Simulation summary

* Na₂LiCo₃O₆ (C2/m): DFT (PBE) length of lattice vector a 13.14 Å, b 2.906 Å, c-axis lattice parameter 6.066 Å, crystal density 4.877 g cm⁻³, mean nearest-neighbour distance 2.014 Å, angle β between the conventional lattice vectors a and c 106.7 degrees
* beta-Ti₃Au (Pm3̄n), gold-site lithium (Li_Au), 1-in-8 replacement: optB86b-vdW (remark: doubtful: it includes the strain energy of another functional's geometry) substitutional energy 2.99 eV